DFT results

When the gadolinium yttrium nitride GdY2N3 (P-3m1) is calculated with DFT-r2SCAN, the CBM effective mass is 0.17 m_0. When FrGdGeS4 (P212121) is calculated with r2SCAN+rVV10, the net magnetization is 0.00 μ_B/atom.